First-principles data

Task: estimate the HISS result for Ni on Si's site in diamond cubic Si (Fd-3m) (net spin 1 μB at charge -1 and 2 μB at charge -2) (remark: the spin is unsure).
Answer: mass-weighted displacement ΔQ between the charge states (-1/-2) 1.73 amu^½ Å and largest displacement of an atom between the charge states (-1/-2) 0.10 Å

Task: estimate the HISS result for Ru_i in m-HfO2 (total magnetic moment 1 μB for q = -1 and 0 μB for q = -2) (remark: one charge is never the lowest (negative U)).
Answer: mass-weighted displacement ΔQ between the charge states (-1/-2) 2.66 amu^½ Å and largest displacement of an atom between the charge states (-1/-2) 0.18 Å

Task: estimate the HSE06 result for Sr_Ga in wurtzite GaN (total magnetic moment 1 μB for q = 0 and 0 μB for q = -1).
Answer: mass-weighted displacement ΔQ between the charge states (0/-1) 2.39 amu^½ Å and largest displacement of an atom between the charge states (0/-1) 0.15 Å

Task: estimate the r²SCAN result for As_Si in α-quartz SiO2 (total magnetic moment 1 μB for q = 0 and 0 μB for q = -1) (remark: one charge is never the lowest (negative U)).
Answer: mass-weighted displacement ΔQ between the charge states (0/-1) 3.12 amu^½ Å and largest displacement of an atom between the charge states (0/-1) 0.24 Å

Task: estimate the r²SCAN result for Ru on Al's site in alpha-Al2O3 (R-3c) (net spin 0 μB at charge -1 and 1 μB at charge -2) (remark: one charge is never the lowest (negative U)).
Answer: mass-weighted displacement ΔQ between the charge states (-1/-2) 1.73 amu^½ Å and largest displacement of an atom between the charge states (-1/-2) 0.24 Å

Task: estimate the r²SCAN result for Pt_Si in beta-Si3N4 (total magnetic moment 1 μB for q = -1 and 0 μB for q = -2) (remark: the spin is unsure).
Answer: mass-weighted displacement ΔQ between the charge states (-1/-2) 3.60 amu^½ Å and largest displacement of an atom between the charge states (-1/-2) 0.22 Å

Task: estimate the r²SCAN result for Cd_Si in 4H-SiC (at the h site of Si, total magnetic moment 3 μ_B for q = +1 and 2 μ_B for q = 0).
Answer: mass-weighted displacement ΔQ between the charge states (+1/0) 0.69 amu^½ Å and largest displacement of an atom between the charge states (+1/0) 0.04 Å